## Ti-substituted R3m InGaZnO4 (Zn-site fraction 4%, dopant density 4.9×10²⁰ cm⁻³), crystalline, Ga and Zn in distinct layers, ordered neutral dopants, lattice constants fixed at pristine r2SCAN values, SOC neglected
LAK on r²SCAN geometries results
remark: not checked against measurements
E_F − E_C: 1.079 eV

## AlAs (F-43m) with Se on 6.25% of the As sites (1.4×10²¹ cm⁻³), periodic array of neutral dopants, at the undoped r2SCAN lattice, no spin-orbit coupling
r2SCAN results
remark: not checked against measurements
ε_F − ε_c for rigid undoped-host bands at matched electron concentration: 0.485 eV
DOS at the Fermi level in the rigid-band approximation (undoped host, same electron density): 5.2e+21 per eV per cm³

## Sb-site-doped GaSb (F-43m) with 2.7×10²⁰ S atoms per cm³ (1.56% of that sublattice), neutral dopants in a periodic supercell, lattice constants fixed at the undoped r2SCAN+rVV10 values, without SOC
LAK on r²SCAN geometries results
remark: not checked against measurements
ε_F − ε_c for rigid undoped-host bands at matched electron concentration: 0.349 eV
DOS at the Fermi level in the rigid-band approximation (undoped host, same electron density): 2e+21 per eV per cm³

## H-substituted α-Ga2O3 (R-3c, 1.04% H on the O site, 6.5×10²⁰ cm⁻³), neutral dopants on a regular lattice, r2SCAN cell of the dopant-free crystal, SOC off
r2SCAN results
remark: not checked against measurements
ε_F − ε_c for rigid undoped-host bands at matched electron concentration: 0.883 eV
DOS at the Fermi level in the rigid-band approximation (undoped host, same electron density): 1.3e+21 per eV per cm³

## F-substituted α-Ga2O3 (R-3c, 1.04% F on the O site, 6.5×10²⁰ cm⁻³), neutral dopants on a regular lattice, r2SCAN cell of the dopant-free crystal, SOC off
LAK on r²SCAN geometries results
remark: not checked against measurements
height of the Fermi level above the conduction band bottom in the undoped crystal with the same free-electron density and a uniform neutralising background: 0.865 eV

## As-site-doped AlAs (F-43m) with 3.4×10²⁰ S atoms per cm³ (1.56% of that sublattice), neutral dopants on a regular lattice, r2SCAN cell of the dopant-free crystal, SOC off
r2SCAN results
remark: not checked against measurements
ε_F − ε_c for rigid undoped-host bands at matched electron concentration: 0.218 eV
DOS at the Fermi level in the rigid-band approximation (undoped host, same electron density): 2.6e+21 per eV per cm³

## Te-site-doped CdTe (F-43m) with 4.5×10²⁰ Cl atoms per cm³ (3.12% of that sublattice), neutral dopants in a periodic supercell, lattice constants fixed at the undoped r2SCAN+rVV10 values, without SOC
HSE06 on r²SCAN geometries results
remark: not checked against measurements
ε_F − ε_c for rigid undoped-host bands at matched electron concentration: 1.035 eV
DOS at the Fermi level in the rigid-band approximation (undoped host, same electron density): 1.6e+21 per eV per cm³

## ZnSe (F-43m) with Cl on 1.56% of the Se sites (3.4×10²⁰ cm⁻³), periodic array of neutral dopants, at the undoped r2SCAN lattice, no spin-orbit coupling
TASK on r²SCAN geometries results
remark: not checked against measurements
height of the Fermi level above the conduction band bottom in the undoped crystal with the same free-electron density and a uniform neutralising background: 0.770 eV

## InAlP2 (space group P-4m2) with 12.5% of the Al atoms replaced by Si (1.4×10²¹ cm⁻³), ordered alloy, periodically repeated neutral dopants, lattice constants fixed at the undoped r2SCAN values, no SOC
LAK on r²SCAN geometries results
remark: not checked against measurements; the sampled k-points may miss some valleys
height of the Fermi level above the conduction band bottom in the undoped crystal with the same free-electron density and a uniform neutralising background: 0.355 eV

## BP (F-43m) with 3.12% of the P atoms replaced by S (1.3×10²¹ cm⁻³), neutral dopants on a regular lattice, r2SCAN cell of the dopant-free crystal, SOC off
TASK on r²SCAN geometries results
remark: not checked against measurements
height of the Fermi level above the conduction band bottom in the undoped crystal with the same free-electron density and a uniform neutralising background: 0.318 eV

## rutile GeO2 (P42/mnm) doped with Cl on 1.04% of the O sites (7.5×10²⁰ cm⁻³), neutral dopants on a regular lattice, r2SCAN cell of the dopant-free crystal, SOC off
r2SCAN results
remark: not checked against measurements
height of the Fermi level above the conduction band bottom in the undoped crystal with the same free-electron density and a uniform neutralising background: 0.897 eV

## hexagonal wurtzite CdS (P6₃mc) containing 5.5×10²⁰ I per cm³ on S sites, 2.78% of them, neutral dopants in a periodic supercell, lattice constants fixed at the undoped r2SCAN+rVV10 values, without SOC
TASK on r²SCAN geometries results
remark: not checked against measurements
height of the Fermi level above the conduction band bottom in the undoped crystal with the same free-electron density and a uniform neutralising background: 0.829 eV

## Ga_Mg-doped MgZnO2 (Pmc2_1, 3.12% of Mg sites, 6.6×10^20 cm^-3), ordered alloy, periodically repeated neutral dopants, lattice constants fixed at the undoped r2SCAN values, no SOC
TASK on r²SCAN geometries results
remark: not checked against measurements
E_F − E_C: 0.668 eV

## ZnO (P63mc) with V on 2.78% of the Zn sites (1.2×10²¹ cm⁻³), periodic array of neutral dopants, at the undoped r2SCAN lattice, no spin-orbit coupling
r2SCAN results
remark: not checked against measurements
E_F − E_C: 1.174 eV

## P6_3mc InN with a substitutional Se_N concentration of 4.5×10²⁰ cm⁻³ (1.39% of N sites), neutral dopants on a regular lattice, r2SCAN cell of the dopant-free crystal, SOC off
TASK on r²SCAN geometries results
remark: not checked against measurements
E_F − E_C: 1.170 eV

## chlorine-doped cubic-phase ZnS (F-43m) (Cl on 1.56% of S sites, 4.0×10²⁰ Cl atoms per cm³), neutral dopants on a regular lattice, r2SCAN cell of the dopant-free crystal, SOC off
LAK on r²SCAN geometries results
remark: not checked against measurements
ε_F − ε_c for rigid undoped-host bands at matched electron concentration: 0.680 eV
DOS at the Fermi level in the rigid-band approximation (undoped host, same electron density): 1.2e+21 per eV per cm³

## Zn2SnO4 (P4122) with 3.12% of the Zn atoms replaced by Ga (7.7×10²⁰ cm⁻³), periodically repeated neutral dopants, site with 6 O neighbors and point symmetry 2, r2SCAN lattice constants of the pristine host, no SOC
TASK on r²SCAN geometries results
remark: not checked against measurements; another form is close in energy, and other methods may prefer it
height of the Fermi level above the conduction band bottom in the undoped crystal with the same free-electron density and a uniform neutralising background: 0.893 eV

## GaAlAs2 (P-4m2) with Si on 3.12% of the Ga sites (3.4×10²⁰ cm⁻³), ordered alloy, periodic array of neutral dopants, at the undoped r2SCAN lattice, no spin-orbit coupling
r2SCAN results
remark: not checked against measurements
ε_F − ε_c for rigid undoped-host bands at matched electron concentration: 0.357 eV
DOS at the Fermi level in the rigid-band approximation (undoped host, same electron density): 3.3e+21 per eV per cm³

## In_Zn-doped MgZnO2 (Pmc2_1, 3.12% of Zn sites, 6.6×10^20 cm^-3), ordered alloy, periodically repeated neutral dopants, lattice constants fixed at the undoped r2SCAN values, no SOC
LAK on r²SCAN geometries results
remark: not checked against measurements
ε_F − ε_c for rigid undoped-host bands at matched electron concentration: 0.740 eV
DOS at the Fermi level in the rigid-band approximation (undoped host, same electron density): 1.6e+21 per eV per cm³

## MgZnO2 (Pmc21) with Ga on 12.5% of the Mg sites (2.6×10²¹ cm⁻³), ordered alloy, periodic array of neutral dopants, at the undoped r2SCAN lattice, no spin-orbit coupling
TASK on r²SCAN geometries results
remark: not checked against measurements
ε_F − ε_c for rigid undoped-host bands at matched electron concentration: 1.484 eV
DOS at the Fermi level in the rigid-band approximation (undoped host, same electron density): 3.4e+21 per eV per cm³

## MgZnO2 (Pmc21) with Ce on 6.25% of the Mg sites (1.3×10²¹ cm⁻³), ordered alloy, periodic array of neutral dopants, at the undoped r2SCAN lattice, no spin-orbit coupling
TASK on r²SCAN geometries results
remark: not checked against measurements
ε_F − ε_c for rigid undoped-host bands at matched electron concentration: 1.021 eV
DOS at the Fermi level in the rigid-band approximation (undoped host, same electron density): 2.3e+21 per eV per cm³

## P-site-doped BP (F-43m) with 6.7×10²⁰ S atoms per cm³ (1.56% of that sublattice), neutral dopants on a regular lattice, r2SCAN cell of the dopant-free crystal, SOC off
TASK on r²SCAN geometries results
remark: not checked against measurements
E_F − E_C: 0.194 eV

## rutile GeO2 (P42/mnm) with H on 1.04% of the O sites (7.5×10²⁰ cm⁻³), periodic array of neutral dopants, at the undoped r2SCAN lattice, no spin-orbit coupling
LAK on r²SCAN geometries results
remark: not checked against measurements
ε_F − ε_c for rigid undoped-host bands at matched electron concentration: 0.874 eV
DOS at the Fermi level in the rigid-band approximation (undoped host, same electron density): 1.6e+21 per eV per cm³

## GaN (hexagonal, P63mc) with 6.25% Hf occupancy on the Ga site (2.7×10²¹ cm⁻³), neutral dopants on a regular lattice, r2SCAN cell of the dopant-free crystal, SOC off
TASK on r²SCAN geometries results
remark: not checked against measurements
ε_F − ε_c for rigid undoped-host bands at matched electron concentration: 1.897 eV
DOS at the Fermi level in the rigid-band approximation (undoped host, same electron density): 3.5e+21 per eV per cm³